Compound  Symmetry  Method  Remark  Result  experiment
Ni3Fe  I4/mmm, No. 139  EAM (force field)  -  elastic constant C44 118.8 GPa; Poisson's ratio (Hill average) 0.309; longitudinal speed of sound in a polycrystal 5.393 km/s; transverse speed of sound in a polycrystal 2.833 km/s; elastic Debye temperature 422.9 K  Ni3Fe (phase not stated): Debye temperature = 400 K (calorimetric, approximate value, specific heat)
TiSi3VC5  P3m1, No. 156  MACE-MPA-0 (machine-learned potential)  -  elastic constant C44 55.23 GPa; Poisson's ratio (Hill average) 0.303; longitudinal speed of sound in a polycrystal 8.833 km/s; transverse speed of sound in a polycrystal 4.692 km/s; elastic Debye temperature 697.0 K  -
Co4Ga3Pb  R-3m, No. 166  MACE-MPA-0 (machine-learned potential)  -  elastic constant C44 30.20 GPa; Poisson's ratio (Hill average) 0.350; longitudinal speed of sound in a polycrystal 4.046 km/s; transverse speed of sound in a polycrystal 1.942 km/s; elastic Debye temperature 270.6 K  -
KIBr2  P6_3/mmc, No. 194  PET-MAD-S 1.6+D3(BJ) (machine-learned potential)  doubtful: it relaxed to a cell whose proportions differ from the given one's by over 8%  elastic constant C44 0.49 GPa; Poisson's ratio (Hill average) 0.452  -